Simulation summary

formula, space group, case, functional, remark, net unpaired spin on all sodium atoms combined [electrons], net unpaired spin on all oxygen atoms combined [electrons], net unpaired spin on all scandium atoms combined [electrons], net unpaired spin on all strontium atoms combined [electrons], net unpaired spin on all titanium atoms combined [electrons]
tetragonal SrTiO3, I4/mcm, "defect pair of Sc incorporated on the Ti sublattice and Na incorporated on the Sr sublattice (Sc_Ti–Na_Sr), defect charge -1, electron spin 1/2, point symmetry ~C1", DD-PBE0 on HSE06 geometries, this charge is never the stable one; some of the distortion may be the host's own, 0.00, 1.08, 0.00, -0.01, -0.07